Calculated properties

Crystal	Space group	Method	Remark	Formation energy from the elements [eV/atom]
In2PSb	Pmn21	DFT (PBEsol)	-	-0.1
Mg-Ru-Ir-Sn compound MgRuIrSn	F-43m	PET-OMat-S (machine-learned potential)	-	-0.3
VSi2I6	C2/m	r²SCAN+rVV10	-	-0.6
Ta-Rh compound TaRh5	Cmmm	r2SCAN meta-GGA	-	-0.4
KRbLi2ZrTe4	P2	DFT-LDA	-	-1.0
Pb2SnBr6	R-3m	DFT-LDA	-	-1.1
ZrNbS3Te	P3m1	r²SCAN+rVV10	-	-1.3
strontium tantalum niobium fluoride (Sr2TaNbF14)	Pm	DFT (PBEsol)	-	-3.5
InGaAl2Sb2As2	Cm	HSE06 hybrid DFT	-	-0.4
Ca4ZnSe5	R-3m	r2SCAN meta-GGA	-	-1.9
scandium nickel arsenide (ScNiAs)	F-43m	AM05	-	-1.0
CuAgHgSiSeTe3	P1	DFT-LDA	doubtful: it includes the strain energy of another functional's geometry	-0.1
Mo-Cu compound Mo2Cu	I4/mmm	DFT-LDA	-	0.3
zirconium vanadium nitride (Zr5VN6)	P-3m1	DFT (PBEsol)	not the ground state; doubtful	-1.8
TaNb3Sn2	Amm2	r2SCAN meta-GGA	-	-0.2
YOs2GeAs	I4mm	MACE-MPA-0 (machine-learned potential)	-	-0.4
Cd7S3Te4	Imm2	r²SCAN+rVV10	doubtful: it includes the strain energy of another functional's geometry	-0.6
tantalum gallium carbide (Ta2GaC)	R3m	r2SCAN meta-GGA	-	-0.6
SrCuFeB2	I-4m2	DFT-LDA	doubtful: it includes the strain energy of another functional's geometry	-0.1
W2SO5	P4mm	DFT (PBEsol)	-	-1.8
TaWS3Se	P3m1	r²SCAN+rVV10	doubtful: it includes the strain energy of another functional's geometry	-1.0
Ba-Cd-Cu compound BaCdCu	P-6m2	r²SCAN+D3(BJ)-ATM	-	-0.1
Co-Ni-Ga compound CoNiGa2	P4/mmm	OFR2	-	-0.3
ZrAgGa	I4mm	DFT-LDA	-	-0.3